(010)-oriented monoclinic AgCuAl<sub>2</sub> surface (Cm), 8.9-Å-thick slab / DFT-PBE (remark: doubtful) / electronic density of states near the Fermi level (within about 0.2 eV): 0.303 states/eV per atom
NiAs-type PtSn (P63/mmc) / DFT-PBEsol / electronic density of states near the Fermi level (within about 0.2 eV): 0.367 states/eV per atom / average electron speed at the Fermi level: 9.879 10⁵ m/s